{"formula": "Cl_i near the SiO₂/Si₃N₄ interface", "case": "2.5 Å into the amorphous SiO2 from interface 2, bonded to 1 N at charge +1, bonded to 1 Si at charge -1", "xc": "HSE06 hybrid DFT", "remark": "one site in one model; this method missed its lab check; includes rebonding", "energy of the vertical 0 → -1 charge transition level measured from the valence band edge of amorphous Si₃N₄ [eV]": 2.62, "Franck-Condon relaxation energy in charge state -1 after the vertical transition from 0 [eV]": 1.40, "energy of the vertical -1 → 0 charge transition level measured from the valence band edge of amorphous Si₃N₄ [eV]": 0.02, "Franck-Condon relaxation energy in charge state 0 after the vertical transition from -1 [eV]": 1.19, "mass-weighted displacement ΔQ between charge states 0 and -1 [amu^½ Å]": 5.6}